Simulation summary

## pristine W(110), F atom (bonded to C; one of 3 alike) of intact adsorbed CF3COOH, coverage 0.88 per nm²
RPBE ΔSCF on r2SCAN+rVV10 geometries results
remark: not checked against measurements
core-level F 1s binding-energy shift (relative to F bonded to C in gaseous CF3COOH, after adding the adsorbate-free surface's work function): -1.99 eV